Computed values

Crystal, Case, Theory, Remark, Result
"hydroxylated monoclinic HfO2(-111), with 2.3 terminal OH and 2.3 bridging OH per nm²", "Hf atom (in C5H5Hf; bonded to 5 C, and to 3 O of the surface) of the adsorbed product of the step O-H* + (O)2Hf(C5H5)(NMe2)* → (O)3Hf(C5H5)* + HNMe2 (earlier: HfCp(NMe2)3 binds at O-H and loses NMe2 as HNMe2, then the grafted group loses NMe2 as HNMe2 to another O-H), coverage 0.76 per nm²", r2SCAN ΔSCF on r2SCAN+rVV10 geometries, not checked against measurements; the product may have lower forms; less sure for a transition metal in a compound, Hf 4f7/2 XPS chemical shift relative to hafnium bonded to 3 N and 5 C in gaseous cyclopentadienyl tris(dimethylamino)hafnium 0.80 eV; initial-state part of the Hf 4f7/2 shift (relative to Hf bonded to 3 N and 5 C in gaseous HfCp(NMe2)3) 1.44 eV; final-state (screening) part of the Hf 4f7/2 shift (relative to Hf bonded to 3 N and 5 C in gaseous HfCp(NMe2)3) -0.64 eV
bare monoclinic-phase ZrO₂ (1̄11) substrate, "Hf atom (in C9H24HfN3; bonded to 3 N, and to 3 O of the surface) of the adsorbed product of the step Hf(NEtMe)4 → Hf(NEtMe)3* + NEtMe*, surface coverage 0.75 nm⁻²", PBEsol ΔSCF on r2SCAN+rVV10 geometries, not checked against measurements; the product may have lower forms; less sure for a transition metal in a compound, Hf 4f7/2 binding energy shift relative to Hf bonded to 4 N in gas-phase Hf(NEtMe)4 1.01 eV
(101) surface of α-cristobalite SiO₂ with a single-silanol density of 4.9 nm⁻², "Hf atom (in C2H8HfInO3; bonded to 3 O, and to 2 O of the surface) of the adsorbed product of the step Hf-O-H* + InMe3 → Hf-O-InMe2* + CH4 (earlier: HfCl4 binds at O-H and loses Cl as HCl, then H2O replaces the grafted group's Cl with OH, releasing HCl (three times)), surface coverage 0.61 nm⁻²", PBEsol ΔSCF on r2SCAN+rVV10 geometries, not checked against measurements; the product may have lower forms; less sure for a transition metal in a compound, Hf 4f7/2 BE shift from Hf with 4 bonded Cl neighbors in HfCl₄ vapor -1.76 eV
β-Si3N4(0001) with 6.0 NH2 and 6.0 NH per nm², "Hf atom (in C7H13HfN2; bonded to 2 N and 5 C, and to N of the surface) of the adsorbed product of the step N-Hf(C5H5)(NMe2)2* + NH3 → N-Hf(C5H5)(NH2)(NMe2)* + HNMe2 (earlier: HfCp(NMe2)3 binds at N-H and loses NMe2 as HNMe2), coverage 0.67 per nm²", r2SCAN ΔSCF on r2SCAN+rVV10 geometries, not checked against measurements; the product may have lower forms; less sure for a transition metal in a compound, Hf 4f7/2 XPS chemical shift relative to hafnium bonded to 3 N and 5 C in gaseous cyclopentadienyl tris(dimethylamino)hafnium -0.90 eV; initial-state part of the Hf 4f7/2 shift (relative to Hf bonded to 3 N and 5 C in gaseous HfCp(NMe2)3) -0.22 eV; final-state (screening) part of the Hf 4f7/2 shift (relative to Hf bonded to 3 N and 5 C in gaseous HfCp(NMe2)3) -0.68 eV
hydroxylated α-Al₂O₃(0001) termination with 15.3 μ-OH/nm², "Hf atom (bonded to 4 Br, and to 3 O of the surface) of intact adsorbed HfBr4, surface coverage 0.73 nm⁻²", HSE06 ΔSCF on r2SCAN+rVV10 geometries, not checked against measurements; less sure for a transition metal in a compound, Hf 4f7/2 BE shift from Hf with 4 bonded Br neighbors in HfBr₄ vapor -2.56 eV
clean RuAl(110) slab, "Hf atom (bonded to 3 N and C, and to Ru and Al of the surface) of intact adsorbed HfCp(NMe2)3, surface coverage 1.00 nm⁻²", r2SCAN ΔSCF on r2SCAN+rVV10 geometries, "not checked against measurements; partly dissociated, with a bond stretched by over 18%; at best metastable, as a reacted form is lower; less sure for a transition metal in a compound", "core-level Hf 4f7/2 binding-energy shift (relative to Hf bonded to 3 N and 5 C in gaseous HfCp(NMe2)3, after adding the adsorbate-free surface's work function) -0.78 eV; initial-state part of the Hf 4f7/2 shift (relative to Hf bonded to 3 N and 5 C in gaseous HfCp(NMe2)3, after adding the adsorbate-free surface's work function) 1.38 eV; final-state (screening) part of the Hf 4f7/2 shift (relative to Hf bonded to 3 N and 5 C in gaseous HfCp(NMe2)3, after adding the adsorbate-free surface's work function) -2.16 eV"
"bare, unpassivated (101) surface of the anatase polymorph of TiO₂", "Hf atom (in C6H18HfN3; bonded to 3 N, and to 3 O of the surface) of the adsorbed product of the step Hf(NMe2)4 → Hf(NMe2)3* + NMe2*, surface coverage 0.86 nm⁻²", HSE06 ΔSCF on r2SCAN+rVV10 geometries, not checked against measurements; the product may have lower forms; less sure for a transition metal in a compound, XPS chemical shift of Hf 4f7/2 with respect to Hf bonded to 4 N in TDMAHf vapor 1.59 eV